SnGeSi8 (P1), neutral Si interstitial, 30-atom cell, from the pure elements / r2SCAN / formation energy: 4.03 eV
Fe3CoPt4(110) surface (P4/mmm, No. 123), 7.6 Å thick film / WC / magnetic moment: 1.61 μ_B/atom
Cu3Si(0001) surface (P63/mmc, No. 194), 10.2 Å thick film / PBEsol / D(E) averaged from about 0.2 eV below to about 0.2 eV above EF: 0.372 states/eV per atom
ScZr5N6 (C2/m, No. 12) / HSE06 / D(E) averaged from about 0.4 eV below to about 0.4 eV above EF: 0.239 states/eV per atom
NaAuC2 (P-6m2, No. 187) / PBEsol / single-crystal elastic constant C44: 1.79 GPa / ν (Hill average): 0.305
NbOBr2, two-dimensional (2D) nanosheet / HISS+SOC / calculated largest spacing between adjacent energy levels near the Fermi level: 2.478 eV / calculated HOMO-LUMO gap: 2.478 eV
MnCoFePt5Pd2Ni2 (Pm) / r2SCAN / volume per atom: 14.0 Å^3/atom
La2Ni2Ag (P4/mbm), (101) surface, 6.8 Å film / PBEsol / specific surface energy: 1.19 J m⁻²
Ga3NP2 (Imm2, No. 44) / DD-RSH-CAM / calculated largest spacing between adjacent energy levels near the Fermi level: 1.131 eV / calculated HOMO-LUMO gap: 1.131 eV
Ir4Sn3Pb (Imm2, No. 44) / MACE-MPA-0 (machine-learned potential) / speed of sound (shear waves, polycrystal): 1.982 km s⁻¹ / θD^el: 242.8 K
ZrCo2Ni4(101) surface (I4/mmm, No. 139), 11.0 Å thick film / BEEF-vdW / work function: 5.01 eV
Ba2AuAs (Immm, No. 71) / SOGGA11 / volume per atom: 32.7 Å^3/atom
ThCu2P2(11-20) surface (P-3m1, No. 164), 4.0 Å thick film / HSE06 / nearest-neighbor distance averaged over all atoms: 2.395 Å / z_max − z_min of the slab's atomic positions: 2.061 Å / separation of the closest pair of atoms: 2.308 Å
NaLiS (P4/nmm, No. 129), Pb incorporated on the Na sublattice (PbNa), 12.5% Pb doping / PBEsol / total spin magnetic moment of the cell: 1 Bohr magnetons / maximum local spin moment: 0.276 Bohr magnetons
Tl3PO4 (P63, No. 173) / HSE06 / calculated largest spacing between adjacent energy levels near the Fermi level: 3.571 eV / calculated HOMO-LUMO gap: 3.571 eV
MgZr3C2 (P63/mmc, No. 194) / r2SCAN / a-axis lattice constant: 3.344 Å / unit cell dimension c: 21.31 Å
Ti2AlSn (P4/mmm, No. 123), neutral missing Al atom (VAl), 32-atom supercell / r2SCAN / average outward movement of the atoms coordinating the defect site: -0.013 Å / maximum host-atom displacement: 0.066 Å
ZrTaSi (P4/nmm), (100) surface, 5.7 Å film / LDA / work function: 4.21 eV
CdZn3STe3 (Amm2, No. 38) / BEEF-vdW / reciprocal of the direction-averaged inverse hole effective mass: 0.187 m_e / isotropic shear modulus μ (Hill approximation): 19.40 GPa / E_Hill: 50.45 GPa / highest zone-center phonon frequency of the computed cell: 241.7 cm^-1 / ν (Hill average): 0.300 / speed of sound (longitudinal, polycrystalline): 3.638 km s⁻¹
cotunnite HfO2 / DD-PBE0 / calculated largest spacing between adjacent energy levels near the Fermi level: 5.156 eV / calculated HOMO-LUMO gap: 5.156 eV [observed: HfO2 (phase not stated): band gap 5.8 eV (approximate)]
Sn5Ge6C (Cm, No. 8), neutral antisite Sn on the Ge sublattice (SnGe) (site 5 of 6), 36-atom supercell / PBEsol / D(E) averaged from about 0.4 eV below to about 0.4 eV above EF: 0.161 states/eV per atom
Y4SnN2S (P-6m2, No. 187), neutral missing Y atom (VY) (site 1 of 2), 32-atom supercell / LDA / D(E) averaged from about 0.4 eV below to about 0.4 eV above EF: 0.322 states/eV per atom
Ga5Al2As3Sb4 (Imm2, No. 44) / r2SCAN / a-axis lattice constant: 4.211 Å / unit-cell parameter b: 29.52 Å / unit cell dimension c: 5.920 Å
Rb2KCu3As2 (R-3m), neutral potassium antisite on the rubidium site, pure-element reservoirs, 32-atom supercell / LDA (remark: doubtful: it includes the strain energy of another functional's geometry) / formation energy: -0.06 eV